DFT results

| crystal | symmetry | system | method | result | experimental value |
|---|---|---|---|---|---|
| Ca₂AuSb | Fm3̄m | - | r²SCAN | ρ 6.30 g/cm3; energy above the convex hull of competing phases 24 meV atom⁻¹; cohesion energy 3.55 eV atom⁻¹ | - |
| Ti₂MoSn | Fm3̄m | - | r²SCAN | ρ 7.55 g/cm3; energy above the convex hull of competing phases 93 meV atom⁻¹; electronic density of states at the Fermi level N(E_F) 0.32 per eV per atom | - |
| rock-salt zinc monoxide | Fm3̄m | - | r²SCAN+U | ρ 6.96 g/cm3 | density 6.91 g/cm³ (rock salt) |
| WSeBr4 | I4 | - | r²SCAN+rVV10 | ρ 5.15 g/cm3; energy above the convex hull of competing phases 29 meV atom⁻¹; cohesion energy 3.33 eV atom⁻¹ | - |
| copper ditelluride | Pnnm | - | r²SCAN+rVV10 | ρ 7.18 g/cm3; energy above the convex hull of competing phases 24 meV atom⁻¹; cohesion energy 3.07 eV atom⁻¹; electronic density of states at the Fermi level N(E_F) 0.50 per eV per atom | - |
| Mg₂RuH₄ | Cmcm | - | r²SCAN+rVV10 | ρ 3.69 g/cm3; energy above the convex hull of competing phases -30 meV atom⁻¹; cohesion energy 3.20 eV atom⁻¹ | - |
| Ga3AsS3 | Amm2 | - | r²SCAN | ρ 4.01 g/cm3; energy above the convex hull of competing phases 18 meV atom⁻¹; cohesion energy 3.59 eV atom⁻¹ | - |
| Na2Li2Cu4S5 | R-3m | - | r²SCAN+rVV10 | ρ 3.75 g/cm3; energy above the convex hull of competing phases 10 meV atom⁻¹; cohesion energy 3.71 eV atom⁻¹; electronic density of states at the Fermi level N(E_F) 0.48 per eV per atom | - |
| rock-salt rubidium fluoride | - | - | r²SCAN+rVV10 | ρ 3.98 g/cm3; cohesion energy 3.78 eV atom⁻¹ | density 3.86 g/cm³ (halite type), cohesive energy 171.5 kcal/mol |
| YbCo₂Si₂ | I4/mmm | - | r²SCAN | ρ 8.08 g/cm3; energy above the convex hull of competing phases -102 meV atom⁻¹; cohesion energy 4.84 eV atom⁻¹; electronic density of states at the Fermi level N(E_F) 0.81 per eV per atom | - |
| Li₂BiO₂(OH) | P2₁/m | - | r²SCAN+D4 | ρ 5.54 g/cm3; energy above the convex hull of competing phases 24 meV atom⁻¹ | - |
| Tl2CaO2 | R-3m | - | r²SCAN | ρ 8.14 g/cm3; energy above the convex hull of competing phases -20 meV atom⁻¹ | - |
| Nb4CoP | P4/mcc | - | r²SCAN+rVV10 | ρ 8.24 g/cm3; energy above the convex hull of competing phases 71 meV atom⁻¹; cohesion energy 6.40 eV atom⁻¹; electronic density of states at the Fermi level N(E_F) 0.76 per eV per atom | density 8.2 g/cm³ (Nb4CoSi type, X-ray density, X-ray diffraction) |
| PtPb₃Bi | P4₂/mnm | - | r²SCAN+rVV10 | ρ 12.60 g/cm3; energy above the convex hull of competing phases 4 meV atom⁻¹; cohesion energy 3.75 eV atom⁻¹; electronic density of states at the Fermi level N(E_F) 0.39 per eV per atom | - |
| TaO₂(OH) | Cc | - | r²SCAN+rVV10 | ρ 7.62 g/cm3; energy above the convex hull of competing phases 59 meV atom⁻¹; cohesion energy 6.30 eV atom⁻¹ | - |
| TlInSiF₆ | P3m1 | - | r²SCAN+rVV10 | ρ 5.73 g/cm3; energy above the convex hull of competing phases 8 meV atom⁻¹; cohesion energy 4.51 eV atom⁻¹ | - |
| KCuP | P6̄m2 | - | r²SCAN | ρ 3.28 g/cm3; energy above the convex hull of competing phases 92 meV atom⁻¹; cohesion energy 3.04 eV atom⁻¹; electronic density of states at the Fermi level N(E_F) 0.63 per eV per atom | - |
| Na3VO2F4 | P1 | - | r²SCAN+rVV10 | ρ 3.08 g/cm3; energy above the convex hull of competing phases 2 meV atom⁻¹; cohesion energy 4.66 eV atom⁻¹ | - |
| Li₂Ba₂MoO₆ | R3̄m | - | r²SCAN | ρ 5.45 g/cm3; cohesion energy 5.29 eV atom⁻¹ | - |
| calcium metaplumbate | Cmcm | - | r²SCAN | ρ 7.36 g/cm3; energy above the convex hull of competing phases 31 meV atom⁻¹; cohesion energy 4.62 eV atom⁻¹ | - |
| CaTi₃S₆ | P3̄1m | - | r²SCAN | ρ 2.96 g/cm3; energy above the convex hull of competing phases 10 meV atom⁻¹; cohesion energy 5.13 eV atom⁻¹; electronic density of states at the Fermi level N(E_F) 0.39 per eV per atom | - |
| TiNb₈C₈ | P3̄1m | - | r²SCAN | ρ 7.38 g/cm3; energy above the convex hull of competing phases -5 meV atom⁻¹; cohesion energy 7.62 eV atom⁻¹; electronic density of states at the Fermi level N(E_F) 0.26 per eV per atom | - |
| LiTbW2O8 | P2 | - | r²SCAN | ρ 7.38 g/cm3; energy above the convex hull of competing phases 18 meV atom⁻¹ | - |
| Na₄BaBi₂ | R3m | - | r²SCAN+rVV10 | ρ 4.58 g/cm3; cohesion energy 2.34 eV atom⁻¹ | - |
| RuSi₄P₄ | P1 | - | r²SCAN | ρ 3.70 g/cm3; energy above the convex hull of competing phases -76 meV atom⁻¹; cohesion energy 4.69 eV atom⁻¹ | - |
| Li₂ZnGe₃ | Pmn2₁ | - | r²SCAN | ρ 4.86 g/cm3; energy above the convex hull of competing phases 26 meV atom⁻¹; cohesion energy 2.94 eV atom⁻¹; electronic density of states at the Fermi level N(E_F) 0.07 per eV per atom | - |
| RbZrSe2 | R-3m | - | r²SCAN+rVV10 | ρ 5.26 g/cm3; energy above the convex hull of competing phases 28 meV atom⁻¹; cohesion energy 4.61 eV atom⁻¹; electronic density of states at the Fermi level N(E_F) 0.46 per eV per atom | - |
| Pt₂TeI₂ | I4̄m2 | - | r²SCAN+D4 | ρ 8.40 g/cm3; energy above the convex hull of competing phases 39 meV atom⁻¹ | - |
| potassium aluminium tetrafluoride | R3̄m | no spin | r²SCAN | ρ 2.48 g/cm3; cohesion energy 4.87 eV atom⁻¹ | - |
| sodium tetrachlorozincate | I4̄2m | - | r²SCAN+rVV10 | ρ 2.11 g/cm3; cohesion energy 3.08 eV atom⁻¹ | - |
| RbAgAu₂Se₂ | C2/m | - | r²SCAN+rVV10 | ρ 7.33 g/cm3; energy above the convex hull of competing phases 27 meV atom⁻¹; cohesion energy 3.30 eV atom⁻¹ | - |
| monoclinic SiAs | C2/m | - | r²SCAN+rVV10 | ρ 3.74 g/cm3; energy above the convex hull of competing phases -35 meV atom⁻¹; cohesion energy 4.05 eV atom⁻¹ | density 3.76 g/cm³ |